4H-carborundum in #186, cobalt atom occupying a carbon lattice site, polytype 4H, site C(k), defect charge -1, Co relaxed off-site (akin to interstitial + adjacent vacancy), defect density 1e20 cm^-3, scattering by free carriers excluded, direction-averaged / HSE06 (partly with r2SCAN force constants) + T-matrix and Boltzmann transport (remark: the same calculation in r2SCAN missed its lab check on dopants that give free carriers; the defect's scattering is probably a little low; from a small supercell, whose images affect the defect strongly) / κ_lat(200 K) 247 W/(m K) / κ_lat(400 K) 116 W/(m K) / κ_lat(600 K) 81.9 W/(m K)